{"compound": "Bi3AsTe3S3", "space_group": "R3m", "method": "r2SCAN+rVV10", "electron density-of-states effective mass [mₑ]": 0.26, "effective DOS N_c (T = 300 K) [per cm³]": 3.4e+18, "energy separation between the two lowest conduction bands [eV]": 0.64, "hole mass [mₑ]": 0.54, "hole DOS mass m_dh [mₑ]": 1.6, "effective density of states in the valence band at 300 K [per cm³]": 5e+19}
{"compound": "(C4H4N2)(C6H2O4Cl2)", "space_group": "P-1, #2", "method": "r2SCAN+rVV10", "electron density-of-states effective mass [mₑ]": 5.6, "effective DOS N_c (T = 300 K) [per cm³]": 3.3e+20, "energy separation between the two lowest conduction bands [eV]": 0.97, "hole mass [mₑ]": 8.8, "hole DOS mass m_dh [mₑ]": 11, "effective density of states in the valence band at 300 K [per cm³]": 8.9e+20}